DFT results

Sc4Ti2MgZnN2 in I4/mmm
functional: r2SCAN+D3(BJ)
remark: doubtful: the cell and its end members may not have kept one structure
mixing energy relative to Sc2TiZnN and Sc2TiMgN in the P4/mmm structure: 11.50 meV/atom